{"formula": "Ti(SO4)2", "sg": "R3, rhombohedral", "xc": "r²SCAN", "B/G ratio": 1.83, "longitudinal sound velocity [km/s]": 5.50, "sound velocity v_T (shear mode) [km/s]": 3.09, "average sound velocity [km/s]": 3.44, "θ_Debye [K]": 431, "κ_L,min [W/(m·K)]": 1.1}
{"formula": "CsCuTc2O8", "sg": "P-3", "xc": "r²SCAN", "ΔE_f [eV/atom]": -1.56}
{"formula": "Tl2CuI2F2", "sg": "P-1, triclinic", "xc": "r²SCAN+U+rVV10", "ΔE_f [eV/atom]": -1.20}
{"formula": "NH4CuCl3", "sg": "P-4m2, tetragonal", "xc": "r²SCAN+U", "g(E_F) [per eV per atom]": 0.12}
{"formula": "BaZnSnF6", "sg": "P3", "xc": "r²SCAN", "stiffness matrix element C15 [GPa]": 3.5}
{"formula": "Ra2UO2(PO4)2", "sg": "C2/m, monoclinic", "xc": "r²SCAN", "minimum P–O interatomic distance [angstrom]": 1.51, "minimum U–O interatomic distance [angstrom]": 1.79, "minimum Ra–O interatomic distance [angstrom]": 2.73}
{"formula": "ZrTaRu", "sg": "Cmcm", "xc": "r²SCAN", "absorption cross section per unit volume of a small sphere in water from 400 to 700 nm [μm²/μm³]": 9.5, "absorption cross section per unit volume of a small sphere in water from 700 to 1350 nm [μm²/μm³]": 3.5}
{"formula": "BaIrAgGe", "sg": "P4/nmm, tetragonal", "xc": "r²SCAN", "5p orbital population per Ba atom (occupied states)": 6.0, "band center ε_5p − E_F of occupied Ba states [eV]": -14.19, "5d orbital population per Ir atom (occupied states)": 8.1, "band center ε_5d − E_F of occupied Ir states [eV]": -3.07, "4d orbital population per Ag atom (occupied states)": 9.9, "band center ε_4d − E_F of occupied Ag states [eV]": -4.76}
{"formula": "C5H5Br5", "sg": "P21/c, monoclinic", "xc": "HSE", "calculated E_g (direct) [eV]": 4.90, "calculated band gap in the presence of spin-orbit coupling [eV]": 4.81}
{"formula": "NdTeCl", "sg": "P4/nmm, tetragonal", "xc": "r²SCAN+rVV10 shifted to the HSE06 gap", "remark": "4f levels left out", "calculated absorption onset energy minus bandgap [eV]": 0.34, "direct absorption onset at α = 10 μm⁻¹ [eV]": 2.71, "589 nm absorption coefficient due to k-conserving transitions [per μm]": 2.7, "ideal solar cell efficiency η (thickness L = 0.5 μm, direct absorption) [%]": 23.1}
{"formula": "MnSnSb2O8", "sg": "Cmmm, orthorhombic", "xc": "r²SCAN+U", "abs(m_spin) on Mn (SOC) [Bohr magnetons]": 4.18}
{"formula": "PaOBr3", "sg": "C2/m", "xc": "r²SCAN+rVV10 shifted to the HSE06 gap", "zero-frequency electronic refractive index": 2.07, "high-frequency dielectric constant": 4.28, "optical constant n at 589 nm": 2.17, "birefringence in the long-wavelength limit": 0.245, "optical birefringence at 589 nm": 0.287, "constringence": 13}
{"formula": "MgPd3", "sg": "P63/mmc", "xc": "r²SCAN", "lightness in the CIE L*a*b* color space": 81, "CIELAB a* (+ red, − green)": 0.00, "b*": 2, "chroma (C*_ab)": 2}
{"formula": "La2PtCuGe2", "sg": "P-6m2", "xc": "r²SCAN", "3d orbital population per Cu atom (occupied states)": 9.7, "band center ε_3d − E_F of occupied Cu states [eV]": -2.90, "4s orbital population per Ge atom (occupied states)": 1.4, "band center ε_4s − E_F of occupied Ge states [eV]": -8.37, "4p orbital population per Ge atom (occupied states)": 3.2, "band center ε_4p − E_F of occupied Ge states [eV]": -2.16}
{"formula": "CoGa2Se4", "sg": "I-4, tetragonal", "xc": "r²SCAN", "m* of holes parallel to the (001) plane [m_e]": 1.5, "hole effective mass along c [m_e]": 1.2}
{"formula": "Pd2CuAl", "sg": "Fm-3m, cubic", "xc": "r²SCAN", "absorptive part of the interband relative permittivity at 0.5 eV": 38, "absorptive part of the interband relative permittivity at 0.75 eV": 21, "absorptive part of the interband relative permittivity at 1 eV": 10, "absorptive part of the interband relative permittivity at 1.25 eV": 5.9, "absorptive part of the interband relative permittivity at 1.5 eV": 6.3, "absorptive part of the interband relative permittivity at 2 eV": 10}
{"formula": "Cs2V4O9", "sg": "I-42d, tetragonal", "xc": "HSE", "calculated E_g (direct) [eV]": 3.79}
{"formula": "V2O3", "sg": "P21/c, monoclinic", "xc": "HSE", "size of the largest magnetic moment inside any vanadium atomic sphere [Bohr magnetons]": 1.53, "experimental value": "V2O3 (phase not stated): ordered moment 1.2 μB (for V, antiferromagnetic phase)"}
{"formula": "C10H8BrN3O2", "sg": "P-1, triclinic", "xc": "r²SCAN+rVV10", "energy separation between the two highest valence bands [eV]": 0.00}
{"formula": "ZrTaNb", "sg": "Imma, orthorhombic", "xc": "r²SCAN", "4d orbital population per Zr atom (occupied states)": 2.9, "band center ε_4d − E_F of occupied Zr states [eV]": -1.06, "5d orbital population per Ta atom (occupied states)": 4.0, "band center ε_5d − E_F of occupied Ta states [eV]": -1.41, "4d orbital population per Nb atom (occupied states)": 4.4, "band center ε_4d − E_F of occupied Nb states [eV]": -1.46}
{"formula": "MgZr4Rh5", "sg": "P4/mmm, tetragonal", "xc": "r²SCAN", "ΔE_f [eV/atom]": -0.80}
{"formula": "TaPd12Cu6", "sg": "R-3, rhombohedral", "xc": "r²SCAN", "g(E_F) [per eV per atom]": 0.36}
{"formula": "La3Pd3Cu2", "sg": "Cmcm", "xc": "r²SCAN", "absorption cross section per unit volume of a small sphere in water from 400 to 700 nm [μm²/μm³]": 18, "absorption cross section per unit volume of a small sphere in water from 700 to 1350 nm [μm²/μm³]": 5.7}
{"formula": "Ti4AlC2As", "sg": "P-6m2, hexagonal", "xc": "r²SCAN", "ΔE_f [eV/atom]": -0.88}